Computed values

Q: What does PET-OMat-S (machine-learned potential) give for TiVMo₂O₆ (No. 146) (+3.6% biaxial strain in the (0001) plane)?
A: The volume is 12.1 Å³/atom.